First-principles data

* beta-MnS: r2SCAN+rVV10 (remark: in its own antiferromagnetic order) net magnetization 0.0 μ_B/atom